First-principles data

| Crystal | System | Theory | Remark | Result |
|---|---|---|---|---|
| amorphous phase of In-Ga-Zn-O with 3:2:1 cation stoichiometry | O atom (bonded to 3 Ga; 2.93 Å from the defect) at an O vacancy (charge 0; the missing O was bonded to 2 In and 1 Ga; nearest metals In at 1.8 Å, In at 2.3 Å, Ga at 2.6 Å, Ga at 3.0 Å and Ga at 3.3 Å) | LAK on r²SCAN geometries | such values missed their lab check; a learned potential made the glass; it may ionize in a larger cell | quadrupole coupling C_Q of ¹⁷O 3.97 MHz |
| amorphous InGaZnO4 (cooled at 270 K/ps) | O atom (bonded to 1 In and 2 Ga at 1.84 to 2.18 Å), defect-free, quenched sample 4 | LAK on r²SCAN geometries | such values missed their lab check; a learned potential made the glass | quadrupole coupling C_Q of ¹⁷O 5.46 MHz |
| amorphous indium-gallium oxide (1:2 In:Ga) | O atom (of a hydroxyl; neighbours Ga at 1.89 Å (which has 5 O), In at 2.22 Å (6 O); H at 0.995 Å; 0.99 Å from the defect) at interstitial H (charge +1; as a hydroxyl; nearest metals Ga at 2.4 Å, Ga at 2.5 Å, In at 2.6 Å, In at 2.9 Å and In at 3.1 Å) | LAK on r²SCAN geometries | such values missed their lab check; a learned potential made the glass; the sign means little, as η is near 1 | quadrupole coupling C_Q of ¹⁷O -4.64 MHz; field-gradient asymmetry η 1 |
| amorphous phase of In-Ga-Zn-O with 5:1:6 cation stoichiometry | O atom (bonded to 2 In and 2 Zn; 3.46 Å from the defect) at an O vacancy (charge 0; the missing O was bonded to 2 In and 2 Zn; nearest metals Zn at 1.7 Å, In at 1.8 Å, In at 2.0 Å, Zn at 2.4 Å and Zn at 3.1 Å) | HSE06 on r²SCAN geometries | such values missed their lab check; a learned potential made the glass | quadrupole coupling C_Q of ¹⁷O 3.01 MHz |